cubic iridium dioxide in Pa3̄, no. 205 | SevenNet-0 (machine-learned potential) | polycrystalline longitudinal elastic wave velocity v_l: 5.726 km s⁻¹ | v_t (polycrystal): 2.799 km s⁻¹ | Debye characteristic temperature from elastic data: 434.3 K
PtAs2 in Pa-3 | rev-vdW-DF2 | polycrystalline longitudinal elastic wave velocity v_l: 4.921 km s⁻¹ | v_t (polycrystal): 2.860 km s⁻¹ | Debye characteristic temperature from elastic data: 356.4 K; vs expt.: Debye temperature = 325 K (approximate)
rocksalt tin(II) telluride | DFT (r2SCAN) | polycrystalline longitudinal elastic wave velocity v_l: 3.673 km s⁻¹ | v_t (polycrystal): 2.208 km s⁻¹ | Debye characteristic temperature from elastic data: 228.2 K; vs expt.: longitudinal speed of sound = 3005 m/s, or 3.005 km/s, transverse speed of sound = 1750 m/s (ultrasonic pulse echo), Debye temperature = 139 K (high-temperature constant value)
Cu3Ni in Pm-3m | SevenNet-0 (machine-learned potential) | polycrystalline longitudinal elastic wave velocity v_l: 4.810 km s⁻¹ | v_t (polycrystal): 2.159 km s⁻¹ | Debye characteristic temperature from elastic data: 320.6 K
cubic Sr₃PBi in Pm3̄m, no. 221 | PBEsol+D3(BJ) | polycrystalline longitudinal elastic wave velocity v_l: 3.849 km s⁻¹ | v_t (polycrystal): 2.318 km s⁻¹ | Debye characteristic temperature from elastic data: 232.3 K
cubic germanium monoselenide | DFT (PBE) | polycrystalline longitudinal elastic wave velocity v_l: 4.590 km s⁻¹ | v_t (polycrystal): 2.830 km s⁻¹ | Debye characteristic temperature from elastic data: 328.3 K
fcc lanthanum | MACE-MPA-0 (machine-learned potential) | polycrystalline longitudinal elastic wave velocity v_l: 2.688 km s⁻¹ | v_t (polycrystal): 1.628 km s⁻¹ | Debye characteristic temperature from elastic data: 161.0 K; vs expt.: Debye temperature = 132 K (fcc); La (hexagonal, P63/mmc): longitudinal speed of sound = 2770 m/s (293 K); La (α, P63/mmc): transverse speed of sound = 1540 m/s
α-zirconium in P6₃/mmc, no. 194 | DFT (r2SCAN) | polycrystalline longitudinal elastic wave velocity v_l: 4.833 km s⁻¹ | v_t (polycrystal): 2.532 km s⁻¹ | Debye characteristic temperature from elastic data: 294.4 K; vs expt.: longitudinal speed of sound = 4650 m/s (hexagonal, 298 K), transverse speed of sound = 2250 m/s (hexagonal, 298 K), Debye temperature = 290 K (hexagonal)
cubic Ru₃W in Pm3̄m, no. 221, on the lattice of NbRu3 | PET-OMat-S (machine-learned potential) | polycrystalline longitudinal elastic wave velocity v_l: 5.732 km s⁻¹ | v_t (polycrystal): 3.237 km s⁻¹ | Debye characteristic temperature from elastic data: 436.2 K
cubic Al₄RhCo₃ in Im3̄m, no. 229, on the lattice of Ru3RhAl4 | PET-OMat-S (machine-learned potential) | polycrystalline longitudinal elastic wave velocity v_l: 5.705 km s⁻¹ | v_t (polycrystal): 3.201 km s⁻¹ | Debye characteristic temperature from elastic data: 445.1 K
cubic PtVSi in F4̄3m, no. 216 | PET-OMat-S (machine-learned potential) | polycrystalline longitudinal elastic wave velocity v_l: 4.800 km s⁻¹ | v_t (polycrystal): 1.889 km s⁻¹ | Debye characteristic temperature from elastic data: 250.5 K
cubic Ni₇Cu in Fm3̄m, no. 225 | MACE-MPA-0 (machine-learned potential) | polycrystalline longitudinal elastic wave velocity v_l: 5.971 km s⁻¹ | v_t (polycrystal): 3.159 km s⁻¹ | Debye characteristic temperature from elastic data: 472.4 K